Computed values

1. Mg4Ni3Ga2O10 (P-1), ion: Cu, by: interstitial, directions: 1: HSE06 (on a learned potential's structures, which DFT didn't relax again where its forces were small, with any size correction from that potential's own relaxations, and in HSE06's lattice) HSE06 migration barrier of interstitial Cu along the lowest-energy path 5.14 eV
2. Ba5Ta4O15 (C2/m), ion: Cu, by: interstitial, directions: 1: HSE06 (on a learned potential's structures, which DFT didn't relax again where its forces were small, with any size correction from that potential's own relaxations, and in HSE06's lattice) HSE06 migration barrier of interstitial Cu along the lowest-energy path 4.09 eV
3. ZnAl3GeN5 (C222_1): a search for hops corrected in HSE06 (with a learned potential, which alone relaxed some or all structures) HSE06 migration barrier of interstitial Cu along the lowest-energy path 1.38 eV
4. Dy2Pt2O7 (Fd-3m), ion: Cu, by: interstitial, directions: 1: a search for hops corrected in HSE06 (with a learned potential, which alone relaxed some or all structures) HSE06 migration barrier of interstitial Cu along the lowest-energy path 2.20 eV
5. Ba7Sc6Al2O19 (P6_3/mmc): a search for hops corrected in HSE06 (with a learned potential, which alone relaxed some or all structures) (remark: here with no correction for the supercell's size) HSE06 migration barrier of interstitial Cu along the lowest-energy path 1.84 eV
6. ScGaO3 (P6_3cm), ion: Cu, by: interstitial, directions: 1: a search for hops corrected in HSE06 (with a learned potential, which alone relaxed some or all structures) HSE06 migration barrier of interstitial Cu along the lowest-energy path 0.63 eV
7. FeIn2CrO6 (R3), ion: Cu, by: interstitial, directions: 1: HSE06 (on a learned potential's structures, which DFT didn't relax again where its forces were small, with any size correction from that potential's own relaxations, and in HSE06's lattice) HSE06 migration barrier of interstitial Cu along the lowest-energy path 2.24 eV
8. Lu2Ni2O7 (Fd-3m), ion: Cu, by: interstitial, directions: 1: a search for hops corrected in HSE06 (with a learned potential, which alone relaxed some or all structures) HSE06 migration barrier of interstitial Cu along the lowest-energy path 2.17 eV
9. Ca2HfO4 (Pbam), ion: Cu, by: interstitial, directions: 1: HSE06 (on a learned potential's structures, which DFT didn't relax again where its forces were small, with any size correction from that potential's own relaxations, and in HSE06's lattice) HSE06 migration barrier of interstitial Cu along the lowest-energy path 0.16 eV
10. CdB2O4 (Pccn): HSE06 (on a learned potential's structures, which DFT didn't relax again where its forces were small, with any size correction from that potential's own relaxations, and in HSE06's lattice) HSE06 migration barrier of interstitial Cu along the lowest-energy path 0.27 eV
11. calcium ferrite-type SrIn2O4: a search for hops corrected in HSE06 (with a learned potential, which alone relaxed some or all structures) HSE06 migration barrier of interstitial Cu along the lowest-energy path 0.52 eV
12. Sc4Zr3O12 (R-3): HSE06 (on a learned potential's structures, which DFT didn't relax again where its forces were small, with any size correction from that potential's own relaxations, and in HSE06's lattice) HSE06 migration barrier of interstitial Cu along the lowest-energy path 1.64 eV
13. pyrochlore In2Si2O7, ion: Cu, by: interstitial, directions: 1: a search for hops corrected in HSE06 (with a learned potential, which alone relaxed some or all structures) HSE06 migration barrier of interstitial Cu along the lowest-energy path 1.40 eV
14. Si39C41 (I-4), ion: Cu, by: interstitial, directions: 1: a search for hops corrected in HSE06 (with a learned potential, which alone relaxed some or all structures) (remark: here with no correction for the supercell's size) HSE06 migration barrier of interstitial Cu along the lowest-energy path 2.07 eV
15. Gd12Al16Hf3O48 (R-3), ion: Cu, by: interstitial, directions: 1: a search for hops corrected in HSE06 (with a learned potential, which alone relaxed some or all structures) HSE06 migration barrier of interstitial Cu along the lowest-energy path 4.83 eV
16. CaBe3O4 (Pmn21), ion: Cu, by: interstitial, directions: 1: a search for hops corrected in HSE06 (with a learned potential, which alone relaxed some or all structures) (remark: here with no correction for the supercell's size) HSE06 migration barrier of interstitial Cu along the lowest-energy path 1.34 eV